{"compound": "SrMg2As2", "space_group": "P-3m1", "method": "r2SCAN and r2SCAN+rVV10", "ε(0)": 13.0}
{"compound": "α-BiB3O6", "space_group": "C2", "method": "r2SCAN", "ε(0)": 8.6, "observed": "static permittivity 12 (α, single crystal, 298 K, component eps11, constant stress)"}